First-principles data

Task: estimate the r2SCAN+rVV10 result for the reaction H2O → OH* + H* (dissociative adsorption) on clean (100) surface of TiN (A = 1.16 nm² per surface cell) (remark: its electronic state is in doubt).
Answer: Bader charge on the reacting Ti atom in the transition state 1.94 e, Bader charge on the reacting N atom in the transition state -1.79 e, Bader charge on the reacting O atom in the transition state -1.22 e and Bader charge on the reacting H atom in the transition state 0.53 e

Task: estimate the RPBE ΔSCF on r2SCAN+rVV10 geometries result for a C atom (in C12H9Co2O6; bonded to O and Co, and to O and Ru of the surface) of reacted dicobalt hexacarbonyl tert-butylacetylene (split into C12H9Co2O6 (on O and Ru) and H (on Ru)) on Ru(0001), with a quarter layer of O in hcp hollows (2×2) (coverage 0.57 per nm²) (remark: its lab check passed, but had no case like this; other products may be lower).
Answer: BE(C 1s) relative to the Fermi edge with single-line experimental calibration 286.34 eV